Crystal  Case  Theory  Result
first transition structure for hydrolytic scission of the Si-Ge bond of Si(GeH<sub>3</sub>)(OH)<sub>2</sub>-GeH<sub>3</sub>, a molecular model of SiGe, in water  6 further explicit waters, in pure water, associative path; at this point: Si-O forms  ωB97M-V/SMD//B3LYP-D4  WBI of the Si–Ge bond to the leaving group 0.85; charge of the central Si in Knizia's intrinsic atomic orbital scheme 1.18 e; IAO partial charge of the leaving germanium atom 0.07 e; Wiberg bond order (WBO) of the forming silicon–oxygen bond 0.20
transition state 2 of the aqueous-phase Si(GeH<sub>3</sub>)(OH)<sub>2</sub>-GeH<sub>3</sub> + HF reaction (Si–Ge scission, cluster model of SiGe)  4 further explicit waters, etchant at 1 mol/L, associative path; at this point: Si-Ge breaks  ωB97M-V/SMD//B3LYP-D4  WBI of the Si–Ge bond to the leaving group 0.29; charge of the central Si in Knizia's intrinsic atomic orbital scheme 1.50 e; IAO partial charge of the leaving germanium atom -0.30 e
TS1 for aqueous H<sub>3</sub>PO<sub>4</sub>-assisted Si–Ge hydrolysis of the SiGe model cluster SiH<sub>2</sub>(OH)-GeH<sub>3</sub>  3 further explicit waters, etchant at 1 mol/L, direct path with no adduct; at this point: Si-O forms, Si-Ge breaks and 2 H transfers  ωB97M-V/SMD//B3LYP-D4  WBI of the Si–Ge bond to the leaving group 0.31; charge of the central Si in Knizia's intrinsic atomic orbital scheme 1.25 e; IAO partial charge of the leaving germanium atom -0.31 e; Wiberg bond order (WBO) of the forming silicon–oxygen bond 0.66
the second transition state in the aqueous cleavage of the Si-Ge bond of Si(GeH3)(OH)2-GeH3 (a cluster model of SiGe) by HF2⁻  1 further explicit water, etchant at 1 mol/L, associative path; at this point: Si-Ge breaks  ωB97M-V/SMD//B3LYP-D4  WBI of the Si–Ge bond to the leaving group 0.32; charge of the central Si in Knizia's intrinsic atomic orbital scheme 1.50 e; IAO partial charge of the leaving germanium atom -0.28 e
second transition state for cleavage of the Si–Ge bond in the SiGe cluster model Si(OH)F<sub>2</sub>-GeH<sub>3</sub> by HF<sub>2</sub>⁻ in water  3 further explicit waters, etchant at 1 mol/L, associative path; at this point: Si-F forms and 4 H transfers  ωB97M-V/SMD//B3LYP-D4  WBI of the Si–Ge bond to the leaving group 0.79; charge of the central Si in Knizia's intrinsic atomic orbital scheme 1.71 e; IAO partial charge of the leaving germanium atom 0.04 e; Wiberg bond order (WBO) of the forming silicon–fluorine bond 0.20
the first transition state in the aqueous cleavage of the Si-Ge bond of Si(GeH3)(OH)2-GeH3 (a cluster model of SiGe) by OH⁻  1 further explicit water, etchant at 1 mol/L, associative path; at this point: Si-O forms and 2 H transfers  ωB97M-V/SMD//B3LYP-D4  WBI of the Si–Ge bond to the leaving group 0.90; charge of the central Si in Knizia's intrinsic atomic orbital scheme 1.17 e; IAO partial charge of the leaving germanium atom 0.14 e; Wiberg bond order (WBO) of the forming silicon–oxygen bond 0.14
the first intermediate in the aqueous cleavage of the Si-Ge bond of Si(GeH3)(OH)2-GeH3 (a cluster model of SiGe) by HF2⁻  6 further explicit waters, etchant at 1 mol/L, associative path; at this point: adduct  ωB97M-V/SMD//B3LYP-D4  WBI of the Si–Ge bond to the leaving group 0.85; charge of the central Si in Knizia's intrinsic atomic orbital scheme 1.29 e; IAO partial charge of the leaving germanium atom 0.12 e; Wiberg bond order (WBO) of the new silicon–fluorine bond 0.40
transition state 2 of the aqueous-phase Si(OH)F<sub>2</sub>-GeH<sub>3</sub> + HF reaction (Si–Ge scission, cluster model of SiGe)  3 further explicit waters, etchant at 1 mol/L, associative path; at this point: Si-Ge breaks and 2 H transfers  ωB97M-V/SMD//B3LYP-D4  WBI of the Si–Ge bond to the leaving group 0.18; charge of the central Si in Knizia's intrinsic atomic orbital scheme 2.06 e; IAO partial charge of the leaving germanium atom -0.34 e
transition state in the aqueous oxidation of the Si-Ge bond of SiH2(GeH3)-GeH3 (a cluster model of SiGe) by H2O2  no further explicit waters, etchant at 1 mol/L, one-step oxidation; at this point: Si-O forms, Ge-O forms, Si-Ge breaks and O-O breaks  ωB97M-V/SMD//B3LYP-D4  WBI of the Si–Ge bond to the leaving group 0.93; charge of the central Si in Knizia's intrinsic atomic orbital scheme 0.41 e; IAO partial charge of the leaving germanium atom 0.21 e; Wiberg bond order (WBO) of the forming silicon–oxygen bond 0.23